Simulation summary

trigonal ordered Mg0.5Hg0.5Se in P3m1, No. 156, point defect V_Mg, in the growth that favours it most | r2SCAN+rVV10 with HSE06 band edges | formation energy ΔE_f with the Fermi level at the center of the bandgap 1.64 eV